First-principles data

We ran PBEsol+DMFT on a (110) slab of nickel aluminum phosphide (NiAlP) (space group F-43m, cubic) (3.8 Å film) and found that its largest lasting moment of a d shell in the paramagnet is 0.034 μB, its largest instantaneous moment of a d shell is 0.953 μB and its mass enhancement of the quasiparticles is 1.121.